We ran CCSD(T)//ωB97X-D3(BJ) on the formation of the WBr⁺/O⁻ ion pair in electron collisions with free WOBr molecules (remark: not checked against measurements; some of this molecule's thresholds have a large triples correction) and found that its 0 K thermochemical limit for the reaction is 13.99 eV. When the 84 O atoms in amorphous indium zinc oxide with an atomic In:Zn ratio of 1:2 (defect-free, quenched sample 2) is calculated with r2SCAN meta-GGA (remark: such values missed their lab check; a learned potential made the glass), the average absolute nuclear quadrupole coupling constant C_Q of ¹⁷O across all sites is 2.73 MHz, the mean absolute value of C_Q (e²qQ/h) for ¹⁷O at the 12 sites bound to 3 metal centres is 4.03 MHz, the mean absolute value of C_Q (e²qQ/h) for ¹⁷O at the 69 sites bound to 4 metal centres is 2.54 MHz and the mean absolute value of C_Q (e²qQ/h) for ¹⁷O at the 3 sites bound to 5 metal centres is 1.78 MHz.